Simulation summary

crystal  case  theory  remark  result
amorphous InGaZnO4 with 6.9 OH per nm²  surface O atom (bonded to H and Ga, and to Si of the adsorbate; donating an H bond to O; 0.2 Å above the adsorbate-free surface's top heavy atom) beside intact adsorbed trisilylamine, coverage 0.86 per nm²  r²SCAN ΔSCF on r²SCAN+rVV10 geometries  its lab check passed, but had no case like this; one small patch, and a learned potential made the glass; the surface is metastable, as it has a lower form; at best metastable, as a reacted form is lower  O 1s binding energy (referenced to the vacuum level of the adsorbate-free surface, calibrated to one measured line) 536.91 eV; O 1s core-level shift with respect to the substrate line 2.36 eV; O 1s BE shift from the substrate line (initial-state part only) 1.06 eV; final-state component of the O 1s CLS (referenced to the substrate line) 1.30 eV
amorphous SiO2 with 4.1×10¹⁴ F atoms/cm²  reaction Si* + F* + HCl(g) → SiCl* + HF(g) at a top Si atom (originally bonded to 3 O and 1 F), 1.45 nm² slab cell  HSE06-D3(BJ)//r²SCAN+rVV10  not checked against measurements; one patch of a glass that a learned potential made  reaction energy of ligand uptake 0.47 eV